With optB88-vdW//rev-vdW-DF2, we obtain for the reaction PH* → H* + P* on Mo(110) (remark: the same calculation in rev-vdW-DF2 missed its lab check) an activation barrier from the adsorbed reactant of 0.17 eV.

Calculations on a substrate-free HfO₂ film with a thickness of 4 cation layers, cut parallel to the (001) plane of the polar Pca21 crystal (polar c axis, 26 Å² surface cell with 2 H₂O adsorbed per face and 1 H⁺ moved from the P+ face to the P− face) with HSE06 on r2SCAN+rVV10 geometries (remark: this method missed its lab check; sensitive to the arrangement of H; the k-mesh can miss a band edge) yield an ionisation energy (from the bulk band edge, polarization's positive face) of 6.85 eV and an ionisation energy (from the bulk band edge, polarization's negative face) of 6.22 eV.